First-principles data

Sb$_{4}$Te$_{3}$Se$_{3}$ (Cm) by r²SCAN+rVV10 -> shear modulus 20 GPa, Young's modulus 50 GPa
Cs4Cu3AuTe14Se2 (P1) by r²SCAN+rVV10 -> shear modulus 11 GPa, Young's modulus 27 GPa
AgGaO2 (I-42d) by r2SCAN -> shear modulus 15 GPa, Young's modulus 43 GPa
w-BN (P63mc) by r2SCAN -> shear modulus 404.9 GPa, Young's modulus 903 GPa [measured: BN (cubic, F-43m): shear modulus 409 GPa (isotropic average); BN (hexagonal, P63/mmc): Young's modulus 35 GPa (ceramic, hot-pressed, perpendicular direction)]
Ga$_{9}$As$_{8}$N (P1) by r2SCAN -> shear modulus 50 GPa, Young's modulus 124 GPa
Ga$_{2}$Mn$_{4}$NbC$_{3}$ (R$\bar{3}$m) by r2SCAN -> shear modulus 102 GPa, Young's modulus 254 GPa
BiIn$_{2}$Au (P$\bar{3}$m1) by r²SCAN+rVV10 -> shear modulus 16.7 GPa, Young's modulus 45.3 GPa
Mn$_{2}$VTa (Fm$\bar{3}$m) by r2SCAN -> shear modulus 124 GPa, Young's modulus 319 GPa
PtTe (R$\bar{3}$m) by r2SCAN -> shear modulus 20 GPa, Young's modulus 52 GPa
Sn$_{2}$ZnSb$_{2}$ (Imma) by r²SCAN+rVV10 -> shear modulus 25 GPa, Young's modulus 64 GPa
NiMnAs (Pnma) by r2SCAN -> shear modulus 40 GPa, Young's modulus 108 GPa
Mo$_{2}$Fe$_{4}$O$_{9}$ (P$\bar{1}$) by r²SCAN+U -> shear modulus 77 GPa, Young's modulus 207 GPa